Computed values

LiNi5F12 [Cmmm, #65] by PBE+U => a 6.523 angstrom, lattice parameter b 6.650 angstrom, c lattice constant 9.248 angstrom
ordered Sn0.1Si0.4Ge0.5 [Cm, #8], under biaxial strain of +3.6% in the (010) plane by GFN1-xTB (tight binding) => total energy per atom referenced to zero strain 25.59 meV/atom, average in-plane normal stress (+ tensile, − compressive) 4.535 GPa